According to r²SCAN+rVV10, LuNpSe4 (space group Pmma) has an energy of formation of -1.7 eV/atom.